Calculated properties

Q: What does DFT-r2SCAN give for an ordered alloy with Ag on 1 of 16 Mo sites in Mo (Im-3m) (uncharged Mo15Ag ordered cell, symmetry Pm-3m, pulled along [100] under uniaxial stress)?
A: The separation of the neighboring molybdenum atoms pulled apart most under tensile loading to 11.2% strain is 3.646 Å, the separation of the neighboring molybdenum atoms pulled apart most under tensile loading to 12.5% strain is 3.703 Å, the separation of the neighboring molybdenum atoms pulled apart most under tensile loading to 13.8% strain is 3.759 Å and the separation of the neighboring molybdenum atoms pulled apart most under tensile loading to 15% strain is 3.809 Å.

Task: estimate the DFT-r2SCAN result for Mo3Si (Pm-3n) (Cr3Si-type, uniaxial tension along [100], other stress components relaxed) (remark: past the first instability in r2SCAN).
Answer: separation of the neighboring molybdenum atoms pulled apart most under tensile loading to 20% strain 2.931 Å, separation of the neighboring molybdenum atoms pulled apart most under tensile loading to 22.5% strain 2.992 Å, separation of the neighboring molybdenum atoms pulled apart most under tensile loading to 25% strain 3.053 Å, separation of the neighboring molybdenum atoms pulled apart most under tensile loading to 27.5% strain 3.114 Å, separation of the neighboring molybdenum atoms pulled apart most under tensile loading to 30% strain 3.175 Å and separation of the neighboring molybdenum atoms pulled apart most under tensile loading to 32.5% strain 3.236 Å